First-principles data

When H-phase AlTi2N is calculated with r2SCAN, the reaction exothermicity with solid nickel is 0.95 eV per Ni atom and the mass of Ni taken up in step 1 relative to initial sample mass is 17.2 %.
We ran r2SCAN on HfIr2Si [Pnma] (remark: the crystal is unstable) and found that its reaction exothermicity with solid nickel is 0.56 eV per Ni atom.
We ran r2SCAN on SnGa4O8 [C2/m] (remark: the crystal is unstable) and found that its reaction exothermicity with solid nickel is 0.09 eV per Ni atom.
We ran r2SCAN on Al2Ti5N3 [R-3m] (remark: the crystal is unstable) and found that its reaction exothermicity with solid nickel is 1.11 eV per Ni atom.